Simulation summary

rhombohedral Sn3Cd2SeTe4 (R3m); PET-MAD-S 1.6 (machine-learned potential); Voigt–Reuss–Hill shear modulus: 18.91 GPa; isotropic Young's modulus in the Voigt–Reuss–Hill (VRH) scheme: 49.72 GPa; elastic constant C11: 68.86 GPa; elastic constant C12: 33.36 GPa; elastic constant C13: 32.89 GPa; elastic constant C33: 65.75 GPa
Hf4SiC3 (P63/mmc); PET-OMAD-S (machine-learned potential); Voigt–Reuss–Hill shear modulus: 126.2 GPa; isotropic Young's modulus in the Voigt–Reuss–Hill (VRH) scheme: 309.2 GPa; elastic constant C11: 335.2 GPa; elastic constant C12: 103.6 GPa; elastic constant C13: 121.5 GPa; elastic constant C33: 322.1 GPa
tetragonal CaMnAs (P4/nmm), pressurized to 4.5 GPa; HSE06 (remark: doubtful); Voigt–Reuss–Hill shear modulus: 52.79 GPa; isotropic Young's modulus in the Voigt–Reuss–Hill (VRH) scheme: 129.1 GPa; elastic constant C11: 146.5 GPa; elastic constant C12: 52.62 GPa; elastic constant C13: 39.59 GPa; elastic constant C33: 143.0 GPa
Cd4La3CePd8 (R-3m); PET-OMat-S (machine-learned potential); Voigt–Reuss–Hill shear modulus: 25.21 GPa; isotropic Young's modulus in the Voigt–Reuss–Hill (VRH) scheme: 67.14 GPa; elastic constant C11: 115.9 GPa; elastic constant C12: 61.68 GPa; elastic constant C13: 44.82 GPa; elastic constant C33: 80.81 GPa
orthorhombic MgScPt4Si2 (Amm2); PET-OMAD-S (machine-learned potential); Voigt–Reuss–Hill shear modulus: 65.23 GPa; isotropic Young's modulus in the Voigt–Reuss–Hill (VRH) scheme: 172.8 GPa; Poisson's ratio (Voigt–Reuss–Hill average): 0.325; polycrystalline longitudinal elastic wave velocity v_l: 4.548 km/s; transverse elastic wave velocity in the polycrystal: 2.317 km/s; θ_D^el: 310.2 K
tetragonal Cs2YInI6 (P4/mmm); MACE-MPA-0 (machine-learned potential); Voigt–Reuss–Hill shear modulus: 5.43 GPa; isotropic Young's modulus in the Voigt–Reuss–Hill (VRH) scheme: 13.71 GPa; elastic constant C11: 28.38 GPa; elastic constant C12: -0.24 GPa; elastic constant C13: 1.61 GPa; elastic constant C33: 23.54 GPa
rhombohedral Mg4PdZn2 (R-3m); MACE-MPA-0 (machine-learned potential); Voigt–Reuss–Hill shear modulus: 26.47 GPa; isotropic Young's modulus in the Voigt–Reuss–Hill (VRH) scheme: 67.50 GPa; elastic constant C11: 92.78 GPa; elastic constant C12: 41.77 GPa; elastic constant C13: 21.36 GPa; elastic constant C33: 96.45 GPa
LaVO3 (Imma); PET-OMat-S (machine-learned potential); Voigt–Reuss–Hill shear modulus: 42.48 GPa; isotropic Young's modulus in the Voigt–Reuss–Hill (VRH) scheme: 117.5 GPa; Poisson's ratio (Voigt–Reuss–Hill average): 0.383; polycrystalline longitudinal elastic wave velocity v_l: 5.979 km/s; transverse elastic wave velocity in the polycrystal: 2.601 km/s; θ_D^el: 376.1 K; vs observed: LaVO3 (Pnma): Debye temperature = 235 K
tetragonal Ti4CuNi (P4/mmm); EAM (force field) (remark: doubtful: it relaxed to a cell whose proportions differ from the given one's by over 8%); Voigt–Reuss–Hill shear modulus: 37.14 GPa; isotropic Young's modulus in the Voigt–Reuss–Hill (VRH) scheme: 100.5 GPa; elastic constant C11: 128.6 GPa; elastic constant C12: 104.2 GPa; elastic constant C13: 108.3 GPa; elastic constant C33: 131.4 GPa
Li2CrI4 (C2/m); SevenNet-l3i5 (machine-learned potential); Voigt–Reuss–Hill shear modulus: 7.64 GPa; isotropic Young's modulus in the Voigt–Reuss–Hill (VRH) scheme: 19.68 GPa; highest Γ-point phonon frequency of the simulation cell: 242.8 cm-1; Poisson's ratio (Voigt–Reuss–Hill average): 0.288; polycrystalline longitudinal elastic wave velocity v_l: 2.435 km/s; transverse elastic wave velocity in the polycrystal: 1.330 km/s
orthorhombic NbIrSi (Pnma), in the unit cell of ZrIrSi; MACE-MPA-0 (machine-learned potential); Voigt–Reuss–Hill shear modulus: 86.49 GPa; isotropic Young's modulus in the Voigt–Reuss–Hill (VRH) scheme: 218.4 GPa; Poisson's ratio (Voigt–Reuss–Hill average): 0.263; polycrystalline longitudinal elastic wave velocity v_l: 5.036 km/s; transverse elastic wave velocity in the polycrystal: 2.857 km/s; θ_D^el: 372.5 K
trigonal Cs2CeCl6 (P-3m1); PET-OMat-S (machine-learned potential); Voigt–Reuss–Hill shear modulus: 4.36 GPa; isotropic Young's modulus in the Voigt–Reuss–Hill (VRH) scheme: 11.28 GPa; elastic constant C11: 19.25 GPa; elastic constant C12: 6.75 GPa; elastic constant C13: 4.37 GPa; elastic constant C33: 13.70 GPa
rhombohedral Po2As2Se (R-3m); PET-MAD-S 1.6+D3(BJ) (machine-learned potential); Voigt–Reuss–Hill shear modulus: 18.92 GPa; isotropic Young's modulus in the Voigt–Reuss–Hill (VRH) scheme: 49.15 GPa; elastic constant C11: 71.47 GPa; elastic constant C12: 24.53 GPa; elastic constant C13: 30.86 GPa; elastic constant C33: 53.18 GPa
Ag2ZnGeS4 (I-42m); PET-OMAD-S (machine-learned potential); Voigt–Reuss–Hill shear modulus: 22.35 GPa; isotropic Young's modulus in the Voigt–Reuss–Hill (VRH) scheme: 60.38 GPa; elastic constant C11: 80.90 GPa; elastic constant C12: 56.74 GPa; elastic constant C13: 59.49 GPa; elastic constant C33: 98.15 GPa
monoclinic InScTl2Se4 (P2/m); PBEsol; Voigt–Reuss–Hill shear modulus: 23.07 GPa; isotropic Young's modulus in the Voigt–Reuss–Hill (VRH) scheme: 59.69 GPa; Poisson's ratio (Voigt–Reuss–Hill average): 0.294; polycrystalline longitudinal elastic wave velocity v_l: 3.332 km/s; transverse elastic wave velocity in the polycrystal: 1.800 km/s; θ_D^el: 202.5 K
orthorhombic Sr4Ti4O11 (Amm2); MACE-MPA-0 (machine-learned potential); Voigt–Reuss–Hill shear modulus: 81.11 GPa; isotropic Young's modulus in the Voigt–Reuss–Hill (VRH) scheme: 203.8 GPa; Poisson's ratio (Voigt–Reuss–Hill average): 0.256; polycrystalline longitudinal elastic wave velocity v_l: 7.174 km/s; transverse elastic wave velocity in the polycrystal: 4.107 km/s; θ_D^el: 577.0 K
orthorhombic Ni3Cu3Sn2 (Pmmm); PET-OMat-S (machine-learned potential); Voigt–Reuss–Hill shear modulus: 40.93 GPa; isotropic Young's modulus in the Voigt–Reuss–Hill (VRH) scheme: 111.6 GPa; Poisson's ratio (Voigt–Reuss–Hill average): 0.363; polycrystalline longitudinal elastic wave velocity v_l: 4.539 km/s; transverse elastic wave velocity in the polycrystal: 2.104 km/s; θ_D^el: 295.9 K
monoclinic Cu4AgSn (C2); MACE-MPA-0 (machine-learned potential); Voigt–Reuss–Hill shear modulus: 27.77 GPa; isotropic Young's modulus in the Voigt–Reuss–Hill (VRH) scheme: 76.81 GPa; Poisson's ratio (Voigt–Reuss–Hill average): 0.383; polycrystalline longitudinal elastic wave velocity v_l: 4.010 km/s; transverse elastic wave velocity in the polycrystal: 1.747 km/s; θ_D^el: 240.2 K
hexagonal YPdCd (P-62m); PET-MAD-S 1.6 (machine-learned potential); Voigt–Reuss–Hill shear modulus: 24.17 GPa; isotropic Young's modulus in the Voigt–Reuss–Hill (VRH) scheme: 65.70 GPa; elastic constant C11: 108.7 GPa; elastic constant C12: 65.35 GPa; elastic constant C13: 68.13 GPa; elastic constant C33: 84.18 GPa
hexagonal LiNi5 (P-62m); MACE-MPA-0 (machine-learned potential); Voigt–Reuss–Hill shear modulus: 64.12 GPa; isotropic Young's modulus in the Voigt–Reuss–Hill (VRH) scheme: 167.4 GPa; elastic constant C11: 241.2 GPa; elastic constant C12: 116.7 GPa; elastic constant C13: 73.79 GPa; elastic constant C33: 280.8 GPa
cubic Ca2ZnSi (Fm-3m); PET-OMat-S (machine-learned potential); Voigt–Reuss–Hill shear modulus: 29.82 GPa; isotropic Young's modulus in the Voigt–Reuss–Hill (VRH) scheme: 71.26 GPa; elastic constant C11: 68.98 GPa; elastic constant C12: 23.91 GPa; elastic constant C44: 35.97 GPa; Poisson's ratio (Voigt–Reuss–Hill average): 0.195
monoclinic NbRu4Mo (C2/m); MACE-MPA-0 (machine-learned potential); Voigt–Reuss–Hill shear modulus: 57.57 GPa; isotropic Young's modulus in the Voigt–Reuss–Hill (VRH) scheme: 162.6 GPa; Poisson's ratio (Voigt–Reuss–Hill average): 0.412; polycrystalline longitudinal elastic wave velocity v_l: 5.965 km/s; transverse elastic wave velocity in the polycrystal: 2.302 km/s; θ_D^el: 314.4 K
orthorhombic CdHg4S2Se3 (Imm2); PET-OMAD-S (machine-learned potential); Voigt–Reuss–Hill shear modulus: 13.93 GPa; isotropic Young's modulus in the Voigt–Reuss–Hill (VRH) scheme: 38.43 GPa; Poisson's ratio (Voigt–Reuss–Hill average): 0.380; polycrystalline longitudinal elastic wave velocity v_l: 3.113 km/s; transverse elastic wave velocity in the polycrystal: 1.371 km/s; θ_D^el: 153.1 K
MgGaInSe2STe (P1); PET-MAD-S 1.6 (machine-learned potential); Voigt–Reuss–Hill shear modulus: 18.39 GPa; isotropic Young's modulus in the Voigt–Reuss–Hill (VRH) scheme: 46.68 GPa; Poisson's ratio (Voigt–Reuss–Hill average): 0.269; polycrystalline longitudinal elastic wave velocity v_l: 3.607 km/s; transverse elastic wave velocity in the polycrystal: 2.027 km/s; θ_D^el: 221.4 K
RbLiHgTe2 (I-4m2), on the lattice of CsLiHgTe2; LDA; Voigt–Reuss–Hill shear modulus: 9.64 GPa; isotropic Young's modulus in the Voigt–Reuss–Hill (VRH) scheme: 24.80 GPa; elastic constant C11: 47.00 GPa; elastic constant C12: 5.06 GPa; elastic constant C13: 10.39 GPa
BaYSe2F (P4/mmm); PET-MAD-S 1.6+D3(BJ) (machine-learned potential); Voigt–Reuss–Hill shear modulus: 33.22 GPa; isotropic Young's modulus in the Voigt–Reuss–Hill (VRH) scheme: 83.89 GPa; elastic constant C11: 126.8 GPa; elastic constant C12: 29.60 GPa; elastic constant C13: 15.05 GPa; elastic constant C33: 157.6 GPa
cubic Au2Al3Zn (Pn-3m); MACE-MPA-0 (machine-learned potential); Voigt–Reuss–Hill shear modulus: 29.84 GPa; isotropic Young's modulus in the Voigt–Reuss–Hill (VRH) scheme: 81.00 GPa; elastic constant C11: 122.0 GPa; elastic constant C12: 80.64 GPa; elastic constant C44: 38.19 GPa; Poisson's ratio (Voigt–Reuss–Hill average): 0.357
tetragonal AgYF4 (P4/mmm); PET-MAD-S 1.6+D3(BJ) (machine-learned potential); Voigt–Reuss–Hill shear modulus: 38.53 GPa; isotropic Young's modulus in the Voigt–Reuss–Hill (VRH) scheme: 101.1 GPa; elastic constant C11: 167.2 GPa; elastic constant C12: 73.88 GPa; elastic constant C13: 51.96 GPa; elastic constant C33: 129.6 GPa
hexagonal Mg3Y3RhCuZn (P-62c); PET-OMat-S (machine-learned potential); Voigt–Reuss–Hill shear modulus: 23.85 GPa; isotropic Young's modulus in the Voigt–Reuss–Hill (VRH) scheme: 63.31 GPa; highest Γ-point phonon frequency of the simulation cell: 270.2 cm-1; total-energy difference E − E(ordered P-6): 26.86 meV per atom; Poisson's ratio (Voigt–Reuss–Hill average): 0.327; polycrystalline longitudinal elastic wave velocity v_l: 4.359 km/s
orthorhombic CoFe (Pnma), in the unit cell of CoRh; MACE-MPA-0 (machine-learned potential); Voigt–Reuss–Hill shear modulus: 27.40 GPa; isotropic Young's modulus in the Voigt–Reuss–Hill (VRH) scheme: 76.72 GPa; Poisson's ratio (Voigt–Reuss–Hill average): 0.400; polycrystalline longitudinal elastic wave velocity v_l: 4.687 km/s; transverse elastic wave velocity in the polycrystal: 1.912 km/s; θ_D^el: 276.1 K
GdAgOTe (P4/nmm); r2SCAN; Voigt–Reuss–Hill shear modulus: 36.85 GPa; isotropic Young's modulus in the Voigt–Reuss–Hill (VRH) scheme: 94.96 GPa; elastic constant C11: 144.2 GPa; elastic constant C12: 52.39 GPa; elastic constant C13: 47.27 GPa; elastic constant C33: 102.1 GPa
monoclinic AuCdAlTe3 (Cm); PET-MAD-S 1.6 (machine-learned potential); Voigt–Reuss–Hill shear modulus: 15.02 GPa; isotropic Young's modulus in the Voigt–Reuss–Hill (VRH) scheme: 40.60 GPa; Poisson's ratio (Voigt–Reuss–Hill average): 0.352; polycrystalline longitudinal elastic wave velocity v_l: 3.238 km/s; transverse elastic wave velocity in the polycrystal: 1.547 km/s; θ_D^el: 163.6 K